{"compound": "Hf₂RuAu₆ intermetallic", "space_group": "C2/m", "method": "PET-OMat-S (machine-learned potential)", "B0 [GPa]": 148}
{"compound": "barium aluminum telluride (BaAl₂Te₄)", "space_group": "P4/nbm", "system": "(100) face, 16.9 Å film", "method": "r²SCAN", "surface energy σ [J m⁻²]": 0.21}
{"compound": "Mg₆PtIn₂ intermetallic", "space_group": "P31m", "system": "cadmium dopant on an indium site, 1 in 12", "method": "r²SCAN", "electronic density of states near the Fermi level (within about 0.4 eV) [states/eV per atom]": 0.333}
{"compound": "silver copper aluminum telluride (AgCuAl₂Te₄)", "space_group": "I-42m", "system": "(100) face, 15.2 Å film", "method": "HSE06", "calculated minimum direct band gap [eV]": 1.334}
{"compound": "Cs2VF4", "space_group": "I4/mmm", "system": "Cl substituting for F (next to 1 V), 1 in 20", "method": "PBEsol+U", "remark": "not the ground state", "net magnetic moment of the simulation cell (spin only) [μ_B]": 15, "largest on-site spin moment [μ_B]": 2.747}
{"compound": "HfGe2Si3N8", "space_group": "R-3m", "system": "Al substituting for Si, 1 in 6", "method": "BEEF-vdW", "remark": "doubtful: it includes the strain energy of another functional's geometry", "ΔE_sub [eV]": 0.38}
{"compound": "Sc₅AsSe₄", "space_group": "Immm", "method": "r²SCAN", "B0 [GPa]": 88}
{"compound": "Ir₈Pt intermetallic", "space_group": "I4/mmm", "system": "(101) face, 3.5 Å film", "method": "HSE06", "electronic density of states near the Fermi level (within about 0.2 eV) [states/eV per atom]": 0.619}
{"compound": "barium cobalt silicide (BaCoSi₂)", "space_group": "Pmmn", "system": "(100) face, 5.8 Å film", "method": "vdW-DF3-opt1", "electronic density of states near the Fermi level (within about 0.2 eV) [states/eV per atom]": 0.810}
{"compound": "Sr₂Zn₃ intermetallic", "space_group": "Cmce", "system": "(110) face, 5.0 Å film", "method": "HSE06", "electronic density of states near the Fermi level (within about 0.2 eV) [states/eV per atom]": 0.500}
{"compound": "CsCNSe (100)", "space_group": "Pnma", "system": "4.0 Å film", "method": "PBEsol", "electron affinity [eV]": 1.67}
{"compound": "Ga6P5Sb", "space_group": "Cm", "method": "MACE-MPA-0+D3(BJ) (machine-learned potential)", "G_VRH [GPa]": 30.54, "Young's modulus (Voigt–Reuss–Hill average) [GPa]": 81.27, "Poisson's ratio (Voigt–Reuss–Hill average)": 0.331, "Vickers hardness (empirical model) [GPa]": 4.611, "longitudinal wave speed cL in a polycrystal [km s⁻¹]": 5.158, "vt (polycrystal) [km s⁻¹]": 2.595}
{"compound": "barium calcium iron nitride (BaCaFeN₂)", "space_group": "C2/m", "system": "(010) face, 9.9 Å film", "method": "PBEsol", "remark": "not the ground state", "net magnetic moment μ [Bohr magnetons per atom]": 0.39}
{"compound": "silver zinc fluoride (Ag₂ZnF₅)", "space_group": "Cmcm", "system": "(001) face, 10.6 Å film", "method": "r2SCAN+SOC", "electronic density of states near the Fermi level (within about 0.2 eV) [states/eV per atom]": 0.653}
{"compound": "Ir₃Fe₄ intermetallic", "space_group": "I4/mmm", "method": "PBEsol", "volume [A^3/atom]": 12.4}
{"compound": "Ga4NP2Sb", "space_group": "P3m1", "system": "(11-20) surface, 3.8 Å film", "method": "r²SCAN", "avg. NN distance rNN [Å]": 2.169, "geometric slab thickness excluding atomic radii [Å]": 3.097, "shortest interatomic distance d_min [Å]": 1.858}
{"compound": "La5Tl3", "space_group": "C2/c", "system": "neutral La-on-Tl antisite (next to 8 La and 2 Tl), 32-atom cell, Tl-rich", "method": "PBEsol", "formation energy [eV]": 1.60}
{"compound": "Na₃Li₂SbO₅", "space_group": "Cm", "method": "r2SCAN50", "calculated VBM–CBM gap [eV]": 7.10}
{"compound": "MoPd₄ intermetallic", "space_group": "I4/m", "system": "neutral molybdenum antisite on the palladium site, 30-atom cell", "method": "TM", "electronic density of states near the Fermi level (within about 0.4 eV) [states/eV per atom]": 0.825}
{"compound": "In₃Ga₃As₂Sb₄", "space_group": "Pmm2", "system": "zinc dopant on a gallium site (site 1 of 3), 1 in 6", "method": "TPSS", "remark": "doubtful: it includes the strain energy of another functional's geometry", "ΔE_sub [eV]": 0.47}
{"compound": "Pd₃InSn intermetallic", "space_group": "C2/m", "system": "(100) face, 9.7 Å film", "method": "PBEsol", "vacuum work function [eV]": 4.36}
{"compound": "BaRhZn₂ intermetallic", "space_group": "R3m", "system": "(11-20) face, 8.7 Å film", "method": "r²SCAN", "surface energy σ [J m⁻²]": 0.79}
{"compound": "Ba₆Ru₂N₆O", "space_group": "R-3", "method": "HSE06", "remark": "doubtful: the cells may be in different spin or electronic states, so their differences needn't come from the stated change", "largest on-site spin moment [μ_B]": 0.842}
{"compound": "strontium tin oxide (Sr₂SnO₄)", "space_group": "Cmce", "system": "sodium dopant on a strontium site, 1 in 8", "method": "HSE06", "remark": "doubtful: it includes the strain energy of another functional's geometry", "ΔE_sub [eV]": 5.07}
{"compound": "PdRhSe3", "space_group": "R-3", "method": "r²SCAN", "electronic density of states near the Fermi level (within about 0.2 eV) [states/eV per atom]": 0.569}
{"compound": "strontium lanthanum zinc silicide (SrLaZn₂Si₂)", "system": "(11-20) thin film, about 8 Å thick (on the ordered crystal's own axes), with Y for the outermost La", "method": "r²SCAN", "vacuum work function [eV]": 3.44}
{"compound": "TaCoNi", "space_group": "I4mm", "system": "(100) surface, 4.7 Å film", "method": "r²SCAN", "vacuum work function [eV]": 4.21}
{"compound": "CaCo₃Ga₂ intermetallic", "space_group": "P6/mmm", "system": "strontium dopant on a calcium site, 1 in 6", "method": "PBEsol+DMFT", "maximum long-time d-shell magnetic moment in the paramagnetic phase [μ_B]": 0.571, "maximum equal-time d-shell moment [μ_B]": 1.461}
{"compound": "hafnium manganese nitride (Hf₃MnN)", "space_group": "Cmcm", "system": "neutral nitrogen vacancy defect, 30-atom cell", "method": "PBEsol", "electronic density of states near the Fermi level (within about 0.4 eV) [states/eV per atom]": 0.848}
{"compound": "LaZnAsN", "space_group": "R3m", "method": "PBEsol", "heat of formation [eV/atom]": -0.74}
{"compound": "Mo₅Pt₄ intermetallic", "space_group": "I4/mmm", "system": "neutral molybdenum vacancy defect (next to 6 Mo and 6 Pt), 27-atom cell, Mo-rich", "method": "SG4", "remark": "doubtful: it includes the strain energy of another functional's geometry", "formation energy [eV]": 2.80}
{"compound": "Sc₂PtRh₇In₆ intermetallic", "space_group": "Pm", "method": "HSEsol", "calculated VBM–CBM gap [eV]": 0.00}